Computed values

## interstitial Si near the interface of HfO2/SiO2 on Si(001), 2.2 Å into the amorphous SiO2 from interface 2, the first interface of SiO2 with HfO2, bonded to 4 O at charge +2, bonded to 2 O at charge 0
HSE06 results
remark: one site in one model; its depth differs with its charge
net spin moment (charge state +1): 1 μB
length of the Si atom's shortest bond, to O (charge state +1): 1.719 Å
intrinsic atomic orbital (IAO) charge of the Si atom (charge state +1): 1.02 e
largest Hirshfeld spin of one atom, on Hf (charge state +1): 0.68 μB

## lone Ga ad-atom on Pd(100)
PBEsol results
remark: the same calculation in r2SCAN+rVV10 missed its lab check on barriers
hopping diffusion barrier in the easiest direction: 0.966 eV
barrier for exchange with a surface atom: 0.801 eV

## CH<sub>3</sub>CH<sub>2</sub>OH* → CH<sub>3</sub>CHOH* + H* on Ru(0001) with 2.9 trimethylenemethane units per nm² preadsorbed, 1.02 nm² cell, tmm: trimethylenemethane
RPBE//rev-vdW-DF2 results
remark: it binds differently on the clean surface
energy of the transition state less that on the clean surface, both relative to the gas: 1.88 eV

## H<sub>2</sub>* → 2H* step on Rh(111) precovered with N,N'-dimethylacetamidinate (Me-amd) at 2.5 per nm², 1.57 nm² cell, Me-amd: N,N'-dimethylacetamidinate
RPBE//rev-vdW-DF2 results
remark: it may split as it lands
activation barrier from the adsorbed reactant: 0.02 eV

## single O<sub>2</sub> molecule in an interstitial position in amorphous 5:1 Ga-Zn oxide, at the edge of a void, where it stays an S = 1 O<sub>2</sub> molecule at net charge 0, neither O attached to a metal, electron chemical potential at the CBM, O<sub>2</sub> gas reservoir
DD-PBE0 results
remark: a learned potential made the glass; not checked against measurements, and a related check on crystals missed; without dispersion; one site in one model
formation energy (charge 0): 1.30 eV
formation energy (charge -1): -0.12 eV
formation energy (charge -2): -1.71 eV

## perovskite BaTiO<sub>3</sub> supercell of 8 formula units with 1 Ti replaced by Al and another 1 by Nb, lowest-energy config. found, stress = 0, SG Cm, pseudocubic a ≤ b ≤ c
LDA results
remark: the same calculation in PBEsol on the r2SCAN+rVV10 structure missed its lab check
optical permittivity along a: 6.04
optical permittivity along b: 6.01
optical permittivity along c: 6.01

## 4H-carborundum, complex formed by O in an interstitial position and a Si-on-C antisite, at the k site of C, total magnetic moment 1 μ_B for q = +1 and 0 μ_B for q = 0
DD-r2SCAN results
remark: one charge is never the lowest (negative U)
transition level above valence band (+1/0): 1.25 eV
transition level below conduction band (+1/0): 2.25 eV

## monoclinic ZrO2 (P21/c), Os on Zr's site, charge -1, spin 1/2, about C1 symmetry, nucleus: O with 3 Zr at 2.14 to 2.28 Å and 1 Os at 2.16 Å, 2.16 Å from the atom with the most spin
r2SCAN on HSE06 geometries results
quadrupole coupling eQVzz/h of ¹⁷O: -2.61 MHz
net spin on the atom (in its Voronoi cell): 0.025 electrons

## SiMe3(NMe2) adsorbed on Ge(100)-(2×1), with one SH and one H on each dimer, and every SH on the same side of the row, molecular adsorption, coverage 0.78 nm⁻²
ωB97M-V//r2SCAN+rVV10 results
remark: not checked against measurements; at best metastable, as a reacted form is lower in r2SCAN+rVV10
adsorption energy (negative if bound): -0.46 eV

## anatase (titania), Cr substituting for Ti, charge +1, spin 1/2, about Cs symmetry, nucleus: O with 1 Cr at 1.78 Å and 2 Ti at 2.02 to 2.03 Å, 1.78 Å from the atom with the most spin
HSE06 results
net p spin on the atom (in its PAW sphere): -0.034 electrons

## amorphous InGaZnO<sub>4</sub> capped with amorphous HfO<sub>2</sub>, O vacancy with added H (charge +3; 2.7 Å into the amorphous HfO2 from the interface; nearest its centre are H at 0.0 Å, O at 1.0 Å and O at 1.5 Å) in a stack
PBEsol on HSE06 geometries results
remark: atoms' shifts narrowly missed their lab check; one small model of the interface; includes a wider rearrangement of the stack; atoms move off their sites; the passivant doesn't stay bonded at the defect
initial-state O 1s binding-energy shift caused by the defect (one atom 1.0 Å from the defect's centre): 0.85 eV
initial-state O 1s binding-energy shift caused by the defect (one atom 1.5 Å from the defect's centre): 0.28 eV
initial-state O 1s binding-energy shift caused by the defect (one atom 2.6 Å from the defect's centre): 0.37 eV
initial-state Hf 4f binding-energy shift caused by the defect (one atom 2.6 Å from the defect's centre): -0.33 eV
initial-state O 1s binding-energy shift caused by the defect (one atom 2.7 Å from the defect's centre, the lower in value of 2 sorts there): 0.11 eV
initial-state O 1s binding-energy shift caused by the defect (one atom 2.7 Å from the defect's centre, the higher in value of 2 sorts there): 0.46 eV

## barium difluoride (No. 225), CaF2 prototype, tensile axis ∥ [100], all other σ<sub>ij</sub> = 0
r2SCAN results
remark: past the first instability in r2SCAN
strain energy (at 17.5% tensile strain): 125.3 meV/atom
strain energy (at 20% tensile strain): 164.5 meV/atom
strain energy (at 22.5% tensile strain): 209.0 meV/atom
strain energy (at 25% tensile strain): 258.9 meV/atom
strain energy (at 27.5% tensile strain): 313.8 meV/atom
strain energy (at 30% tensile strain): 373.7 meV/atom

## titanium monocarbide (No. 225), Sb substituting for C
optB86b-vdW on r2SCAN geometries results
remark: not checked against measurements
solution energy (against bulk Sb and diamond): 6.41 eV

## amorphous indium gallium zinc oxide with an atomic ratio of In:Ga:Zn = 2:1:2, Zn atom (bonded to 4 O; 2.49 Å from the defect) at interstitial H (charge -1; as a hydroxyl; nearest metals Zn at 2.3 Å, Zn at 2.4 Å, In at 2.4 Å, Zn at 2.5 Å and Ga at 3.3 Å)
LAK on r2SCAN geometries results
remark: such values missed their lab check; a learned potential made the glass; it may ionize in a larger cell; metals trap two of the electrons, and in HSE06 such forms are almost never as stable as charge +1; the sign means little, as η is near 1
quadrupole coupling C_Q of ⁶⁷Zn: -17.3 MHz

## gas-phase reaction SiH<sub>2</sub>I<sub>2</sub> + CH<sub>3</sub>C(O)OH → SiHI<sub>2</sub>OC(CH<sub>3</sub>)(O) + H<sub>2</sub>
transition-state theory with Eckart tunneling on ωB97M-V//ωB97X-D3(BJ) results
remark: this method missed its lab check on rates
log10 of the reaction probability per collision (100 °C, high-pressure limit): -16.4
log10 of the reaction probability per collision (200 °C, high-pressure limit): -14.3
log10 of the reaction probability per collision (300 °C, high-pressure limit): -12.9
log10 of the reaction probability per collision (400 °C, high-pressure limit): -11.9

## glassy GeSe, reaction Ge-Ge + H2 → Ge-H + H-Ge of one molecule with one Ge-Ge bond, selected typical bond: 2.72 Å, target Ge coordination: 2 Se and 1 Ge, leaving Ge coordination: 2 Se and 2 Ge, angles to the bond at the leaving atom: 114°, 115°, 127°
r2SCAN+rVV10 results
remark: this method missed its lab check on reaction energies; a learned potential made the glass
free energy of reaction (each gas at 1 bar, 25 °C): 0.94 eV
free energy of reaction (each gas at 1 bar, 400 °C): 1.44 eV
free energy of reaction (each gas at 1 bar, 900 °C): 2.10 eV

## amorphous indium gallium zinc oxide with an atomic ratio of In:Ga:Zn = 1:3:2, Ga atom (bonded to 5 O; 3.92 Å from the defect) at an O vacancy with one H 3.6 Å away (charge -1; as H on metal; the missing O was bonded to 1 Ga and 3 Zn; the metals nearest to the vacant site are Zn at 1.2 Å, Ga at 1.6 Å, Zn at 2.4 Å, Ga at 3.0 Å and Ga at 3.5 Å)
r2SCAN results
remark: not checked against measurements; a learned potential made the glass; metals trap two of the electrons, and in HSE06 such forms are almost never as stable as charge +1; without the cell's charged background, about 0.2 eV higher per unit of positive charge; with the core hole its sign may differ
initial-state Ga 1s binding-energy shift (relative to its element's mean in the defect-free film): -0.04 eV
initial-state Ga 1s binding-energy shift (relative to the same atom without the defect): 0.10 eV

## oxygen vacancy in amorphous InGaZnO<sub>4</sub> (cooling rate 270 K/ps), 168-atom model no. 8
HISS + transition-state theory with r2SCAN prefactors results
remark: a learned potential made the glass; not checked against measurements; corrected for the glass's own relaxation
log10 of the diffusivity's Arrhenius prefactor in cm²/s (charge +2, 100 to 400 °C): -1.7

## aluminium nitride, complex formed by Ti substituting for Al and O substituting for N, minimum-energy configuration at every charge state
r2SCAN results
remark: not checked against measurements
lowest principal value of the elastic dipole (positive if it expands the crystal) (charge 0): 1.9 eV
middle principal value of the elastic dipole (positive if it expands the crystal) (charge 0): 8.1 eV
highest principal value of the elastic dipole (positive if it expands the crystal) (charge 0): 11.4 eV

## A-lanthanum(III) oxide, Sn substituting for La, N↑ − N↓ equivalent to 0 μB at q = +1 and 1 μB at q = 0, higher-lying local minimum at q = +1
r2SCAN results
remark: one charge is never the lowest (negative U); such barriers missed their lab check, and real ones can be far lower
classical capture barrier from the configuration-coordinate curves (electron capture at charge +1): 0.15 eV
Marcus capture barrier (electron capture at charge +1): 0.18 eV

## corundum (aluminium oxide), complex formed by Zr substituting for Al and Mg substituting for Al, minimum-energy configuration at every charge state
DD-r2SCAN results
remark: not checked against measurements
relaxation volume (charge 0): 14.3 Å³
slope of the formation energy with tensile biaxial strain in the (001) plane (charge 0): -423 meV/%
slope of the formation energy with tensile strain under uniaxial stress along [100] (charge 0, minimum over orientations): -160 meV/%
slope of the formation energy with tensile strain under uniaxial stress along [100] (charge 0, maximum over orientations): -138 meV/%

## gas-phase dissociative electron attachment e⁻ + Se(NHMe)(NEtMe) → Se(NHMe) + NEtMe⁻
r2SCAN-D4//ωB97X-D3(BJ) results
remark: not checked against measurements
thermochemical threshold energy at 0 K: 1.09 eV

## solid Tl(diglyme)(hfac), molecular crystal, SG Pnma, 4 f.u./primitive cell
rev-vdW-DF2 results
remark: this method missed its lab check on differences between like compounds; probably too high, as the crystal has no thermal expansion or disorder; a very soft mode may overstate the entropy and pressure
sublimation entropy at 298 K and 1 bar: 240 J/(mol K)

## a-In-Zn-O (cation ratio In:Zn = 2:1), In atom (neighbours O at 2.08, 2.14, 2.20, 2.28 and 2.30 Å; H at 1.91 Å; nearest metal Zn at 2.99 Å; 1.91 Å from the defect) at interstitial H (charge -1; as H on metal; nearest metals In at 1.9 Å, In at 2.0 Å, Zn at 2.9 Å, In at 3.1 Å and In at 3.1 Å)
LAK ΔSCF on r2SCAN geometries results
remark: not checked against measurements; a learned potential made the glass; usually not the lowest form at this charge; without the cell's charged background, about 0.2 eV higher per unit of positive charge
core-level In 3d binding-energy shift (relative to its element's mean in the defect-free film): -0.14 eV

## extra Cl atom at an interstitial site near the SiO<sub>2</sub>/Si<sub>3</sub>N<sub>4</sub> interface, z = 2.5 Å into a-SiO<sub>2</sub> (z = 0 at interface 2), nearest bonded atoms 1 N at q = +1 and 1 Si at q = -1
HSE06 results
remark: one site in one model; its depth differs with its charge; this method missed its lab check
transition level above valence band of amorphous Si3N4 (+1/0): 0.36 eV
transition level below conduction band of amorphous Si3N4 (+1/0): 4.08 eV
transition level above valence band of amorphous SiO2 (+1/0): 2.71 eV
transition level below conduction band of amorphous SiO2 (+1/0): 4.77 eV

## layered hexagonal AlN co-doped with 16.7 cat% Zn and 16.7 cat% Hf, held flat, 0% biaxial strain relative to the wurtzite phase's (0001) plane, one Al<sub>32</sub>Zn<sub>8</sub>Hf<sub>8</sub>N<sub>48</sub> SQS cell
r2SCAN results
remark: not checked against measurements
energy relative to the wurtzite film: 321.7 meV per formula unit

## amorphous In-Ga-Zn oxide (In:Ga:Zn = 4:1:1), O atom (bonded to 4 In at 2.10 to 2.25 Å), defect-free, quenched sample 7
LAK on r2SCAN geometries results
remark: such values missed their lab check; a learned potential made the glass
quadrupole coupling C_Q of ¹⁷O: -2.09 MHz

## Pt replacing one P atom in isolated phosphorene
rev-vdW-DF2 results
most stable charge with Fermi level in mid gap: 0.00 e

## β-Si<sub>3</sub>N<sub>4</sub>(0001) (NH<sub>2</sub>: 6.0/nm², NH: 6.0/nm²), reaction Ga-N-H* + TaCl5 → Ga-N-TaCl4* + HCl (next cycle's ligand exchange; following N-H* + GaMe3 → N-GaMe2* + CH4 and then N-GaMe2* + NH3 → N-GaMe(NH2)* + CH4 and then N-GaMe(NH2)* + NH3 → N-Ga(NH2)2* + CH4; the grafted Ga is bonded to one N and one NH2 of the surface), 1.50 nm² surface cell
r2SCAN+rVV10 results
remark: this method missed its lab check on barriers
activation barrier (from an intermediate): 0.72 eV
transition-state energy (relative to the separated reactants): -1.60 eV
reverse barrier (from an intermediate): 0.49 eV
overall barrier (largest rise from any state to a later one, desorption included): 1.11 eV

## gallium(III) phosphide, Pt substituting for Ga, spin state with total moment 0 μB for defect charge -1 and 1 μB for defect charge -2
HSE06 results
remark: the spin is unsure; a lower electronic state was found; other motions may carry the capture; the carrier changes its orbital on the way; such barriers missed their lab check, and real ones can be far lower
Marcus capture barrier (hole capture at charge -2): 1.50 eV

## gaseous chlorine (Cl2), Cl atom (bonded to Cl; one of 2 alike), isolated gas-phase molecule
CCSD(T) with a fixed core hole on r2SCAN+rVV10 geometries results
core-level Cl 2p3/2 binding-energy shift (relative to Cl bonded to H in gaseous HCl): 0.45 eV

## gallium(III) antimonide (No. 216), Sb primary knock-on atom (PKA), 144-atom simulation box at 0 K, 4 bonded Ga neighbours, knock-on along [1 0.08 0.09] at 55° to the direction towards one of them, Ga atom 4.8 Å forward along the recoil axis and 1.6 Å off it
r2SCAN molecular dynamics results
greatest kinetic energy of any other atom (after a recoil of 6.91 eV): 0.8 eV
greatest kinetic energy of any other atom (after a recoil of 8.29 eV): 1.3 eV
greatest kinetic energy of any other atom (after a recoil of 9.95 eV): 0.7 eV
greatest kinetic energy of any other atom (after a recoil of 11.9 eV): 0.7 eV
greatest kinetic energy of any other atom (after a recoil of 13.1 eV): 0.9 eV
greatest kinetic energy of any other atom (after a recoil of 14.3 eV): 1.0 eV